r²SCAN+rVV10 predicts that Au1 Ca2 Sb1 in Fm-3m has a shear elastic modulus of 30.8 GPa, a Young's modulus E of 77.0 GPa, a Poisson's ratio (μ) of 0.25, a ρ of 6.42 g/cm^3, an incompressibility K of 51.2 GPa and a universal anisotropy index (5G_V/G$_{R}$ + K$_{V}$/K$_{R}$ − 6) of 0.36.